When CdSb-type zinc monoarsenide is calculated with HSE06 with spin-orbit coupling where it matters, at 300 K, the electron density-of-states effective mass (HSE06) is 0.79 m₀. We ran HSE06 with spin-orbit coupling where it matters, at 300 K on Sn5O2(PO4)2 in P-1, triclinic and found that its electron density-of-states effective mass (HSE06) is 1.40 m₀. When zinc-blende gallium mononitride in F-43m, cubic is calculated with HSE06 with spin-orbit coupling where it matters, at 300 K, the electron density-of-states effective mass (HSE06) is 0.20 m₀. We ran HSE06 with spin-orbit coupling where it matters, at 300 K on ordered Ba3Sb0.5P1.5 in P21/m, monoclinic and found that its electron density-of-states effective mass (HSE06) is 0.58 m₀. We ran HSE06 with spin-orbit coupling where it matters, at 300 K on Mg2CdSe3 in Cc, monoclinic and found that its electron density-of-states effective mass (HSE06) is 0.19 m₀. We ran HSE06 with spin-orbit coupling where it matters, at 300 K on GaGeSe in R-3m, rhombohedral and found that its electron density-of-states effective mass (HSE06) is 0.12 m₀.